the gas-phase ion-pair formation e⁻ + SnOI2 → SnOI⁺ (rearranged) + I⁻ + e⁻ / PBE0-D3(BJ)//ωB97X-D3(BJ) (remark: not checked against measurements) / thermochemical reaction threshold ΔE(0 K): 6.53 eV
the gas-phase dissociative electron attachment e⁻ + TaMeCl3 → TaCl3 + CH3⁻ / ωB97M-V//ωB97X-D3(BJ) (remark: not checked against measurements; a ground state's spin is unsure; spin-contaminated) / thermochemical reaction threshold ΔE(0 K): 2.74 eV
the gas-phase ion-pair formation e⁻ + ZnCpEt → ZnCp⁻ + C2H5⁺ + e⁻ / r2SCAN-D4//ωB97X-D3(BJ) (remark: not checked against measurements) / thermochemical reaction threshold ΔE(0 K): 9.15 eV
the gas-phase dissociative electron attachment e⁻ + HfH(iPr)3 → Hf(iPr)3⁻ + H / r2SCAN-D4//ωB97X-D3(BJ) (remark: not checked against measurements) / thermochemical reaction threshold ΔE(0 K): 3.10 eV
gas-phase ion-pair formation e⁻ + GeH3Ph → GeH2Ph⁺ + H⁻ + e⁻ / PBE0-D3(BJ)//ωB97X-D3(BJ) (remark: not checked against measurements) / thermochemical reaction threshold ΔE(0 K): 9.57 eV
gas-phase dissociative electron attachment e⁻ + GeCl3(NHMe) → GeCl3 + NHMe⁻ / ωB97M-V//ωB97X-D3(BJ) (remark: not checked against measurements) / thermochemical reaction threshold ΔE(0 K): 2.90 eV
gas-phase dissociative ionization e⁻ + Ti(vinyl)4 → Ti(vinyl)3⁺ + C2H3 + 2 e⁻ / B2GP-PLYP-D3(BJ)//ωB97X-D3(BJ) (remark: not checked against measurements) / thermochemical reaction threshold ΔE(0 K): 8.79 eV
the gas-phase dissociative ionization e⁻ + C5F12 → n-C3F7⁺ + C2F5 + 2 e⁻, parent molecule: perfluoropentane / ωB97M-V//ωB97X-D3(BJ) / thermochemical reaction threshold ΔE(0 K): 12.75 eV
dissociative (e,2e) reaction of gas-phase COI2 leading to neutral CI2 and the O⁺ ion / B2GP-PLYP-D3(BJ)//ωB97X-D3(BJ) (remark: not checked against measurements) / thermochemical reaction threshold ΔE(0 K): 20.99 eV
gas-phase ion-pair formation e⁻ + Ru(PhEt)(chd) → Ru(PhEt)⁻ + chd⁺ + e⁻, PhEt: ethylbenzene, chd: 1,3-cyclohexadiene / r2SCAN-D4//ωB97X-D3(BJ) (remark: not checked against measurements) / thermochemical reaction threshold ΔE(0 K): 10.80 eV
gas-phase dissociative ionization e⁻ + MoCl3(NCMe) → MoCl3 + MeCN⁺ + 2 e⁻, NCMe: acetonitrile / PBE0-D3(BJ)//ωB97X-D3(BJ) (remark: not checked against measurements) / thermochemical reaction threshold ΔE(0 K): 12.60 eV
gas-phase dissociative electron attachment e⁻ + BH2(iPr) → BH2 + iPr⁻ / PBE0-D3(BJ)//ωB97X-D3(BJ) (remark: not checked against measurements) / thermochemical reaction threshold ΔE(0 K): 4.43 eV
dissociative electron ionisation of an isolated MoFCl molecule into MoF⁺, atomic chlorine and 2 outgoing electrons / ωB97M-V//ωB97X-D3(BJ) (remark: not checked against measurements) / thermochemical reaction threshold ΔE(0 K): 11.96 eV
the gas-phase dissociative ionization e⁻ + IF2 → IF⁺ + F + 2 e⁻ / ωB97M-V//ωB97X-D3(BJ) (remark: not checked against measurements) / thermochemical reaction threshold ΔE(0 K): 12.44 eV
the gas-phase dissociative ionization e⁻ + Ga(MeCp) → Ga⁺ + MeCp + 2 e⁻ / PBE0-D3(BJ)//ωB97X-D3(BJ) (remark: not checked against measurements) / thermochemical reaction threshold ΔE(0 K): 9.52 eV
gas-phase dissociative ionization e⁻ + TiCp2Me2 → TiCpMe2 + Cp⁺ + 2 e⁻ / r2SCAN-D4//ωB97X-D3(BJ) (remark: not checked against measurements) / thermochemical reaction threshold ΔE(0 K): 11.39 eV
dissociative electron attachment to gas-phase TaCl3I yielding TaCl3⁻ + I / r2SCAN-D4//ωB97X-D3(BJ) (remark: not checked against measurements; a ground state's spin is unsure) / thermochemical reaction threshold ΔE(0 K): 1.71 eV
F⁻ production by DEA to gas-phase VOF3 with VOF2 as the neutral fragment / r2SCAN-D4//ωB97X-D3(BJ) (remark: not checked against measurements) / thermochemical reaction threshold ΔE(0 K): 2.08 eV
gas-phase ion-pair formation e⁻ + C2F5CH=CH2 → CF3CF2CHCH⁺ (rearranged) + H⁻ + e⁻, parent molecule: 3,3,4,4,4-pentafluoro-1-butene / ωB97M-V//ωB97X-D3(BJ) (remark: not checked against measurements) / thermochemical reaction threshold ΔE(0 K): 12.34 eV
polar dissociation of an isolated TaS2 molecule to TaS⁺ and S⁻ by electron impact / r2SCAN-D4//ωB97X-D3(BJ) (remark: not checked against measurements; a ground state's spin is unsure) / thermochemical reaction threshold ΔE(0 K): 10.77 eV
gas-phase dissociative ionization e⁻ + Ti(NEt2) → Ti + NEt2⁺ (rearranged) + 2 e⁻ / r2SCAN-D4//ωB97X-D3(BJ) (remark: not checked against measurements; a ground state's spin is unsure) / thermochemical reaction threshold ΔE(0 K): 8.74 eV
dissociative electron ionisation of an isolated RhCl2Br molecule into RhClBr⁺, atomic chlorine and 2 outgoing electrons / CCSD(T)//ωB97X-D3(BJ) (remark: not checked against measurements; a ground state's spin is unsure) / thermochemical reaction threshold ΔE(0 K): 11.97 eV
the gas-phase dissociative ionization e⁻ + InMe(dmae) → InMe⁺ + dmae + 2 e⁻, dmae: 2-dimethylaminoethoxo / B2GP-PLYP-D3(BJ)//ωB97X-D3(BJ) (remark: not checked against measurements) / thermochemical reaction threshold ΔE(0 K): 9.83 eV
the gas-phase dissociative electron attachment e⁻ + Mo(NtBu)H2 → MoH2⁻ + NtBu / r2SCAN-D4//ωB97X-D3(BJ) (remark: not checked against measurements) / thermochemical reaction threshold ΔE(0 K): 3.34 eV
gas-phase DEA pathway of MoH(CO)3 with MoH(CO)2⁻ as the ionic fragment and CO as the neutral fragment / B2GP-PLYP-D3(BJ)//ωB97X-D3(BJ) (remark: not checked against measurements; a ground state's spin is unsure) / thermochemical reaction threshold ΔE(0 K): -0.11 eV
polar dissociation of an isolated OCH3 molecule to HCHO⁺ and H⁻ by electron impact, parent molecule: methoxy radical / CCSD(T)//ωB97X-D3(BJ) (remark: not checked against measurements) / thermochemical reaction threshold ΔE(0 K): 10.98 eV
the gas-phase dissociative ionization e⁻ + SbHCl2 → SbCl2⁺ + H + 2 e⁻ / CCSD(T)//ωB97X-D3(BJ) (remark: not checked against measurements) / thermochemical reaction threshold ΔE(0 K): 10.89 eV
the gas-phase dissociative ionization e⁻ + dioxane → C4H7O2 (SMILES [CH]1COCCO1) + H⁺ + 2 e⁻, parent molecule: 1,4-dioxane / CCSD(T)//ωB97X-D3(BJ) / thermochemical reaction threshold ΔE(0 K): 17.72 eV
dissociative (e,2e) reaction of gas-phase CHCl2Br leading to neutral CHClBr and the Cl⁺ ion / r2SCAN-D4//ωB97X-D3(BJ) / thermochemical reaction threshold ΔE(0 K): 16.02 eV
dissociative (e,2e) reaction of gas-phase WOF leading to neutral WF and the O⁺ ion / PBE0-D3(BJ)//ωB97X-D3(BJ) (remark: not checked against measurements) / thermochemical reaction threshold ΔE(0 K): 21.36 eV
gas-phase ion-pair formation e⁻ + Ta(NEt)F3 → Ta(NEt)F2⁺ + F⁻ + e⁻ / r2SCAN-D4//ωB97X-D3(BJ) (remark: not checked against measurements) / thermochemical reaction threshold ΔE(0 K): 11.13 eV
dissociative electron attachment to gas-phase BOBr yielding BO⁻ + Br / CCSD(T)//ωB97X-D3(BJ) (remark: not checked against measurements) / thermochemical reaction threshold ΔE(0 K): 1.78 eV